Simulation summary

A pair made of a Mg-on-Al substitution and a Mg-on-Al substitution in wurtzite aluminium nitride (charge 0, spin 1, about Cs symmetry, nucleus: N with 3 Al at 1.91 Å and 1 Mg at 2.29 Å, 3.2 Å from the atom with the most spin) was studied in HSE06, where its ¹⁴N principal hyperfine coupling constant (smallest in magnitude) equals -6.83 MHz, its ¹⁴N principal hyperfine coupling constant (middle by magnitude) equals -7.39 MHz, its largest-magnitude principal value of the ¹⁴N hyperfine tensor equals 39.5 MHz and its core-polarization correction to the ¹⁴N Fermi-contact hyperfine coupling equals -15.6 MHz.